{"formula": "CaZnSSe", "sg": "P3m1, #156", "xc": "DFT (LDA)", "electron effective mass [electron masses]": 0.19}
{"formula": "Al3GaP4", "sg": "P-43m", "case": "+1.6% biaxial strain in the (111) plane, other dimensions held", "xc": "DFT-PBE", "remark": "doubtful", "electron effective mass [electron masses]": 0.19}
{"formula": "Hf3TiS8", "sg": "P2/m", "case": "+1.5% biaxial strain in the (001) plane", "xc": "PBE+D3(BJ)", "remark": "doubtful", "electron effective mass [electron masses]": 0.66}
{"formula": "GeSi2", "sg": "Cm", "case": "at 6 GPa", "xc": "DFT-PBE", "remark": "doubtful", "electron effective mass [electron masses]": 0.28}
{"formula": "Hf2SnPtS8", "sg": "P2/m, #10", "case": "-1.6% [100] uniaxial strain", "xc": "revPBE", "electron effective mass [electron masses]": 0.48}
{"formula": "GeSc4Te7", "sg": "P-3m1, #164", "case": "+1.6% (0001) biaxial strain, out-of-plane dimension fixed", "xc": "vdW-DF-cx", "electron effective mass [electron masses]": 0.70}
{"formula": "InCr3O4Cl4", "case": "two-dimensional (2D) nanosheet, isotropic in-plane strain of -0.75%", "xc": "DFT-PBEsol", "electron effective mass [electron masses]": 0.97}
{"formula": "Cd3SeTe2", "sg": "Imm2, #44", "case": "+0.75% biaxial strain parallel to (010)", "xc": "DFT-PBEsol", "electron effective mass [electron masses]": 0.05}
{"formula": "ordered Sn0.25Ge0.25Si0.5O2", "sg": "Cmm2, #35", "case": "-1% biaxial strain parallel to (001)", "xc": "DFT-PBEsol", "electron effective mass [electron masses]": 0.32}
{"formula": "LaBiAl2O6", "sg": "P-3m1, #164", "xc": "DFT-PBE", "electron effective mass [electron masses]": 0.47}
{"formula": "ordered MgGe0.5Si0.5O3", "sg": "Cc, #9", "case": "+1.2% [010] uniaxial strain", "xc": "DFT-PBE", "electron effective mass [electron masses]": 0.44}
{"formula": "Li3PS2Se2", "sg": "Fmm2, #42", "case": "-4.5% [001] uniaxial strain", "xc": "DFT-PBEsol", "electron effective mass [electron masses]": 0.60}
{"formula": "InScO3", "sg": "P63/mmc", "case": "+0.75% biaxial strain in the (0001) plane", "xc": "rev-vdW-DF2", "electron effective mass [electron masses]": 0.30}
{"formula": "GaB2N2P", "sg": "P3m1, #156", "case": "constrained to the AlB2N2P lattice", "xc": "SCAN", "electron effective mass [electron masses]": 0.41}
{"formula": "Zn7S5Se2", "sg": "I-4m2", "case": "+2.25% shear strain between [001] and [100]", "xc": "PBEsol+D3", "electron effective mass [electron masses]": 0.15}
{"formula": "Li3As2SbO6", "sg": "C2/m, #12", "xc": "DFT-PBE", "electron effective mass [electron masses]": 0.42}
{"formula": "LaYAl2O6", "sg": "R32, #155", "case": "+1.2% [0001] uniaxial strain", "xc": "vdW-DF-cx", "electron effective mass [electron masses]": 1.28}
{"formula": "LaCuHf2O6", "sg": "P4/mmm, #123", "case": "constrained to the LaCuTi2O6 lattice", "xc": "revPBE", "electron effective mass [electron masses]": 0.45}
{"formula": "Nb2O5 (niobium(V) oxide)", "sg": "Pbam, #55", "case": "at a pressure of 10 GPa", "xc": "DFT-PBEsol", "electron effective mass [electron masses]": 0.58, "lab value": "Nb2O5 (phase not stated) at ambient pressure: electron mass = 3 m_e (density-of-states)"}
{"formula": "SnGeO3", "sg": "R32", "xc": "PBE+D3", "remark": "doubtful", "electron effective mass [electron masses]": 0.37}
{"formula": "Si2GeO6", "sg": "C2, #5", "case": "+1.5% biaxial strain parallel to (001)", "xc": "DFT-PBE", "electron effective mass [electron masses]": 0.55}
{"formula": "MgZn6O7", "sg": "C2/m, #12", "xc": "DFT-PBEsol", "electron effective mass [electron masses]": 0.20}
{"formula": "GeBi4Te7", "sg": "P-3m1, #164", "case": "+3% biaxial strain parallel to (0001)", "xc": "rev-vdW-DF2", "remark": "doubtful: the gap is so narrow that the bands may be inverted", "electron effective mass [electron masses]": 0.11, "lab value": "GeBi4Te7 (P-3m1): electron mass = 0.27 m_e (conductivity mass, strongly degenerate n-type, reflectivity)"}
{"formula": "Li2BiSbO6", "sg": "P4/m, #83", "xc": "DFT (LDA)", "remark": "doubtful: the gap is so narrow that the bands may be inverted", "electron effective mass [electron masses]": 0.25}